Crystal & System & Theory & Remark & log₁₀ of the equilibrium fractional surface coverage of the undissociated molecule at 400 °C, reactions excluded \\
\hline
amorphous SiO$_2$ with 4.1×10¹⁴ OH/cm² & MoF6 adsorbed on a full inhibitor layer of (dimethylamino)trimethylsilane (bound by SiMe3(NMe2) + H* → SiC3H9* + C2H7N; 2.8 per nm²), cell footprint 1.45 nm², gas pressure set to 10 Pa & transition-state theory on r2SCAN+rVV10 & not checked against measurements; one patch of a glass that a learned potential made; the slab has a lower form; with estimated vibrations & -9.6 \\